PET-OMat-S (machine-learned potential) gives rhombohedral AlNiH₆ (R-3) (remark: without LO-TO splitting) a highest optical phonon frequency at Γ of 1941 cm^-1.